DFT results

formula, functional, remark, "log10 of the site-normalized forward rate constant in s⁻¹ at unit coverages, 200 °C", "log10 of the site-normalized forward rate constant in s⁻¹ at unit coverages, 300 °C", "log10 of the site-normalized forward rate constant in s⁻¹ at unit coverages, 400 °C", "300 °C reverse rate constant per site at unit coverages, log10(k/s⁻¹)"
C2H4* + O* → CH2CH* + OH* on Mo(111), harmonic transition-state theory on r2SCAN+rVV10//rev-vdW-DF2, the same calculation in rev-vdW-DF2 missed its lab check on barriers, 1.4, 3.4, 4.8, 7.7
the reaction cyclo[CCCH2CH2CCHCH2CH]* + O* → cyclo[CCCH2CH2CCCH2CH]* + OH* on Ru(0001), harmonic transition-state theory on rev-vdW-DF2, this method missed its lab check on barriers, 0.1, 2.4, 4.1, 4.9